Simulation summary

When a (111) film of Pt₆Cr₂B (around 14 Å in thickness, indices relative to the ordered structure's axes) is calculated with r²SCAN, the electron work function is 5.5 eV.
When the (001) face of Ni₄NbP₂ (#136) (5.3-Å-thick slab) is calculated with GGA-PBEsol, the γ_surf is 2.3 J m⁻².
When a (11-20) film of WTaC₂ (ca. 7 Å thick, outermost tantalum exchanged for molybdenum) is calculated with GGA-PBEsol, the mean NN distance is 2.100 Å, the thickness between the outermost atoms is 5.683 Å and the separation between a replacement atom and the closest atom in the rest of the thin film is 1.992 Å.
When the (112̄0) face of InZr₄C₂S (#187) (5.0-Å-thick slab) is calculated with GGA-PBEsol, the γ_surf is 2.3 J m⁻².
When the (110) face of Pt₂MoSi₂Ge (#26) (9.8-Å-thick slab) is calculated with SevenNet-0 (machine-learned potential), the γ_surf is 1.0 J m⁻².
When the (010) face of CdMgS₂ (#26) (7.0-Å-thick slab) is calculated with LDA, the IP is 6.6 eV.
We ran r²SCAN on a neutral rhodium vacancy (5-fold site) in GaRh₃La₂Si₄ (#115) (30-site supercell) and found that its DOS near EF (about ±0.4 eV) is 0.462 states/eV per atom.
When Nb10PtAu (P-1) is calculated with SevenNet-0 (machine-learned potential), the cell volume per atom is 18 Å3/atom.
When a neutral arsenic vacancy (site 2 of 3) in AlGa₄N₂As₃ (#160) (30-atom cell, chemical potentials of the pure elements) is calculated with vdW-DF (remark: doubtful: it includes the strain energy of another functional's geometry), the formation energy E_f is 0.4 eV.
We ran rVV10 on Ge₄TeSe₃ (#166) and found that its cell volume per atom is 27 Å3/atom.
When the (101) face of In₃Zn₂ (#127) (12.6-Å-thick slab) is calculated with HISS, the electron work function is 4.1 eV.
We ran GGA-PBEsol on a substitutional oxygen impurity at the phosphorus site in Fe₄ZrP₂ (#136) (substitution level 1/8) and found that its DOS near EF (about ±0.4 eV) is 1.017 states/eV per atom, its spin polarization near the Fermi level is 2.60 %, its net spin magnetic moment per cell is 4.817 Bohr magnetons and its maximum local spin moment is 1.001 Bohr magnetons.